Formula & Space group & Case & Theory & Remark & Result & observed \\
\hline
lithium magnesium tin selenide Li$_6$Mg$_2$SnSe$_6$ & #148 & carriers: holes & DFT-HSE06 & - & hole mass in HSE06, in the lightest direction 0.94 mₑ; hole mass in HSE06, in the heaviest direction 1.75 mₑ; assured density-of-states mass of the holes in HSE06 4.09 mₑ; complexity factor of the holes in HSE06 7.1; assured complexity factor of the holes in HSE06 7.1; least vertical distance from the holes' band to the next, near its edge, in HSE06 0.71 eV & - \\
K4Tl4Al6Si6O24ClF & P23 & temperature: 300 & DFT-HSE06 & - & lattice thermal conductivity in its best direction at 300 K by the Boltzmann equation in HSE06 1.38 W/(m K); mean lattice thermal conductivity with one isotope of each element at 300 K by the Boltzmann equation in HSE06 1.38 W/(m K); share of the heat-carrying phonons' scattering that is by four-phonon collisions at 300 K by the Boltzmann equation in HSE06 9.9 %; free path beyond which half of the heat is carried at 300 K by the Boltzmann equation in HSE06 5.9 nm; lattice thermal conductivity along a at 300 K by the Boltzmann equation in HSE06 1.38 W/(m K); lattice thermal conductivity along b at 300 K by the Boltzmann equation in HSE06 1.38 W/(m K) & - \\
SiO$_2$ & #70 & - & DFT-r2SCAN & - & density 2.89 g/cm³; energy above competing phases 16 meV/atom; cohesive energy 6.46 eV/atom & SiO2 (phase not stated): cohesive energy = 1861.3 kJ/mol (atomization enthalpy from thermochemical formation enthalpies); SiO2 (α): density = 2.6 g/cm³ \\
MgBeTi$_2$V$_2$O$_8$ & #36 & - & r2SCAN+U with independent particles and r2SCAN+U's gap & - & electronic permittivity by independent particles 6.94; absorption coefficient at 589 nm 18.95 per μm; limiting solar efficiency of a film 30 nm thick 14.3 % & - \\
HfTiNb2 & F-43m & - & DFT-r2SCAN & - & bulk modulus 128 GPa & - \\
aluminum nitride AlN & - & temperature: 300, grain: 20 & DFT-r2SCAN & - & lattice thermal conductivity in its best direction at 300 K by the Boltzmann equation in r2SCAN 349.46 W/(m K); mean lattice thermal conductivity with one isotope of each element at 300 K by the Boltzmann equation in r2SCAN 337.22 W/(m K); share of the heat-carrying phonons' scattering that is by four-phonon collisions at 300 K by the Boltzmann equation in r2SCAN 2.1 %; free path beyond which half of the heat is carried at 300 K by the Boltzmann equation in r2SCAN 272.4 nm; lattice thermal conductivity along a at 300 K by the Boltzmann equation in r2SCAN 349.46 W/(m K); lattice thermal conductivity along b at 300 K by the Boltzmann equation in r2SCAN 349.46 W/(m K) & thermal conductivity = 285 W/(m K) (hexagonal) \\
Co-Ni-Be compound CoNi$_3$Be$_5$ & #107 & - & DFT-r2SCAN & - & shear modulus 129 GPa; Young's modulus 316 GPa & - \\
cesium cadmium tin telluride Cs$_2$CdSnTe$_4$ & #15 & - & r2SCAN+rVV10 & - & net magnetic moment 0.00 μB/atom & - \\
Al$_3$Si$_{10}$P$_3$ & #25 & (010) surface plane & r2SCAN+rVV10 & - & surface energy 1.15 J/m2 & - \\
Bi$_2$ZrO$_4$F$_2$ & #139 & - & DFT-HSE06 & - & net magnetic moment 0.00 μB/atom & - \\
In$_4$Ga$_3$Al$_3$O$_{12}$N$_2$ & #187 & - & DFT-r2SCAN & - & volume 11.1 Å³/atom & - \\
CoAl3O6 & R3 & temperature: 300, mass of: Co, mass: 69.7 & Boltzmann equation in the hybrid HSE06, with Co's mass set to 69.7 & - & share of the lattice thermal conductivity that is tunnelling between modes at 300 K by the Boltzmann equation in HSE06, with one element's mass changed 0.76 %; share of the heat-carrying phonons' scattering that is by four-phonon collisions at 300 K by the Boltzmann equation in HSE06, with one element's mass changed 1.8 %; free path beyond which half of the heat is carried at 300 K by the Boltzmann equation in HSE06, with one element's mass changed 80.3 nm; lattice thermal conductivity along a at 300 K by the Boltzmann equation in HSE06, with one element's mass changed 33.54 W/(m K); lattice thermal conductivity along b at 300 K by the Boltzmann equation in HSE06, with one element's mass changed 33.54 W/(m K); lattice thermal conductivity along c at 300 K by the Boltzmann equation in HSE06, with one element's mass changed 36.07 W/(m K) & - \\
La-Tl compound La$_4$Tl$_3$ & #139 & - & r2SCAN, for the best-conducting or the mean polarisation & above a zero of ε1 at 0.57 eV that is too damped to count & energy of the lowest plasmon for the best-conducting or the mean polarisation 10.45 eV & - \\
yttrium copper antimonide Y$_4$CuSb$_4$ & #62 & NSP calculation & DFT-r2SCAN & - & calculated band gap 0.00 eV & - \\
barium gallium oxide BaGa$_2$O$_4$ & #173 & - & DFT-r2SCAN & - & calculated band gap 3.76 eV & - \\
La2MgSnO6 & P21/c & - & DFT-HSE06 & - & formation energy -2.89 eV/atom & - \\